Crystal	Symmetry	System	Method	Mean atomic volume [Å³/atom]
GaIn$_{2}$P$_{2}$As	P3m1	biaxially strained by +1% in the (10$\bar{1}$0) plane	DFT-PBEsol	24.8
Ru$_{4}$GeSn$_{3}$	R3	-	DFT-PBE	16.9